Calculations on a neutral vacancy on the Fe sublattice (VFe) (next to 9 Fe, 2 Ni and 2 Pt) in Fe₉PtNi₂ (P4/mmm) (24-atom simulation cell) with DFT-PBEsol (remark: doubtful: the result may have an error that comes from the set-up or the analysis) yield a mean radial displacement of the defect's first coordination shell (positive outward) of -0.048 Å.